{"formula": "MnFe7", "sg": "I4/mmm, #139", "case": "He interstitial (He_i)", "xc": "r²SCAN", "binding energy of one added He atom [eV]": -3.77, "volume that one added He atom takes up [Å³]": 7.4, "change of the cell's net moment with one He atom added [μB]": 0.42}
{"formula": "SrAu2O4", "sg": "I41/a, #88", "case": "He interstitial (He_i)", "xc": "r²SCAN", "remark": "in a cell of 14 atoms", "binding energy of one added He atom [eV]": -0.96, "volume that one added He atom takes up [Å³]": 13.2}
{"formula": "Gd2MgIrO6", "sg": "P21/c, #14", "case": "He interstitial (He_i)", "xc": "r²SCAN", "remark": "in a cell of 20 atoms", "binding energy of one added He atom [eV]": -1.85, "volume that one added He atom takes up [Å³]": 3.7}
{"formula": "MnFeCo6", "sg": "Amm2, #38", "case": "He interstitial (He_i)", "xc": "r²SCAN", "binding energy of one added He atom [eV]": -4.79, "volume that one added He atom takes up [Å³]": 7.7, "change of the cell's net moment with one He atom added [μB]": 0.25}
{"formula": "ordered In0.5Al0.5O", "sg": "R-3m, #166", "case": "He interstitial (He_i)", "xc": "r²SCAN", "binding energy of one added He atom [eV]": -2.53, "volume that one added He atom takes up [Å³]": 6.1, "change of the cell's net moment with one He atom added [μB]": 0.00}
{"formula": "V5C2", "sg": "C2/c", "case": "interstitial He", "xc": "r²SCAN", "remark": "in a cell of 14 atoms", "binding energy of one added He atom [eV]": -3.47, "volume that one added He atom takes up [Å³]": 14.9}
{"formula": "Ti2AlN", "sg": "P63/mmc", "case": "interstitial He", "xc": "r²SCAN", "binding energy of one added He atom [eV]": -3.36, "volume that one added He atom takes up [Å³]": 4.7, "change of the cell's net moment with one He atom added [μB]": 0.00}